DFT results

La<sub>3</sub>CuAu<sub>3</sub> [Imm2] | r²SCAN | formation energy -0.7 eV per atom
Ba<sub>2</sub>SrAu [R3m] | r²SCAN | formation energy -0.4 eV per atom